Compound  Space group  Case  Theory  Remark  Result
ruthenium aluminum phosphide (Ru6Al5P)  #71  (001) slab, 12.5 Å slab  r²SCAN  -  DOS near E_F (about ±0.2 eV) 0.747 states/eV per atom
Hf3VS2Se6  #8  nanosheet, layer count 2  r2SCAN+D3(BJ)-ATM  -  DOS near E_F (about ±0.2 eV) 0.201 states/eV per atom; spin polarization near E_F 70.89 %; largest single-site spin moment (m_max) 1.292 Bohr magnetons
intermetallic NbCo(001) surface  #62  7.5 Å slab  r²SCAN  -  E_vac − E_F 4.1 eV
calcium palladium arsenide (CaPdAs2)  #63  (001) slab, 6.9 Å slab  optB88-vdW  -  E_vac − E_F 4.3 eV
CaMnRuSi2  I-4m2  (100) surface, 7.9 Å film  PBEsol  -  E_vac − E_F 4.2 eV
ordered In0.5Al0.5As0.5Sb0.5  #8  neutral In vacancy (next to 3 As and 1 Sb), 32-atom cell, μ_i = μ_i(pure element)  PBEsol  doubtful  E_f 2.7 eV
SnGe4Si  #8  -  r²SCAN  doubtful  electron effective mass 0.13 m0
intermetallic Ta2Nb2Mn  #139  neutral Ta vacancy, 25-atom cell, μ_i = μ_i(pure element)  optB88-vdW  doubtful: it includes the strain energy of another functional's geometry  E_f 3.7 eV
SrAl2Se2Te2  #66  neutral antisite Se on the Te sublattice, 28 atoms/cell  r²SCAN  -  displacement d_max of the most displaced host atom 0.170 angstrom
BaScAuSe3  P21/m  (010) surface, 4.1 Å film  HSE06  -  surface energy γ 0.3 J/m2
intermetallic SrMg2Pt(001) surface  #63  16.2 Å slab  r2SCAN+SOC  -  DOS near E_F (about ±0.2 eV) 0.520 states/eV per atom
intermetallic VFe4Ga3  #139  substitutional Cd impurity at the Ga site (site 2 of 2), 1-in-15 replacement  PBEsol  doubtful  substitutional energy 2.2 eV